Compound	System	Method	Remark	Co 2p3/2 core-level binding energy (CLBE, Fermi-level reference, aligned to one measured peak) [eV]
pristine cobalt (0001) substrate	surface Co atom (bonded to 9 Co, and to C of the adsorbate; 0.1 Å above the adsorbate-free surface's top heavy atom; one of 3 alike) beside the adsorbed product of the step GaMe3 → GaMe2* + Me*, adsorbed at a surface density of 1.19 × 10¹⁴ per cm²	r2SCAN ΔSCF on r2SCAN+rVV10 geometries	its lab check passed, but had no case like this; its calibration, in a metal, may not carry over; the product may have lower forms; about the mean of a spin-split line	778.35